First-principles data

BaCdSbF [P4/nmm], (100) surface, 7.0 Å film by PET-MAD-S 1.6 (machine-learned potential) -> surface energy σ 0.59 J m-2
CdSnPAs [R3m], (11-20) surface, 6.4 Å film by optB88-vdW -> surface energy σ 0.58 J m-2
MnMg₂B₆ (001) [C2/m], 12.3 Å slab by GGA-PBEsol -> surface energy σ 1.96 J m-2
Ga₃P₂As (11-20) [P3m1], 5.8 Å slab by PET-OMat-S+D3(BJ) (machine-learned potential) -> surface energy σ 0.97 J m-2
Ta₃Zr₂ (0001) [R-3m], 4.9 Å slab by EAM (force field) -> surface energy σ 1.91 J m-2
TaHfSi (010) [Ima2], 12.6 Å slab by GGA-PBE (remark: doubtful: it includes the strain energy of another functional's geometry) -> surface energy σ 3.04 J m-2
Pd₄S (100) [P-42₁c], 5.1 Å slab by r²SCAN -> surface energy σ 1.07 J m-2
Si2CGe [R3m], (11-20) surface, 5.2 Å film by MACE-MPA-0 (machine-learned potential) -> surface energy σ 0.86 J m-2